Simulation summary

NH2/NH-terminated β-Si3N4(0001) (6.0 NH2 nm⁻², 6.0 NH nm⁻²), band of the N-H stretch of weakly hydrogen-bonded NH bonded to two Si (3 modes per cell) at the reacting site before the step N-H* + Hf(OMe)4 → N-Hf(OMe)3* + MeOH, simulation cell of 1.5 nm² | r²SCAN+rVV10 (remark: not checked against measurements) | IR band intensity per simulation cell (electric field along the surface normal) 34 km/mol
Si(110) covered with hydrogen except at the reacting site, band of the Si-Cl stretch of Cl bonded to Si (one mode per cell) at the reacting site before the step SiH2Cl* → SiH* + HCl(g) (at two bonded surface atoms (Ge-SiH2Cl and Ge-H)), simulation cell of 1.3 nm² | PBEsol (remark: not checked against measurements; rough, from few k-points) | infrared intensity per cell, sum of the two in-plane polarizations 32 km/mol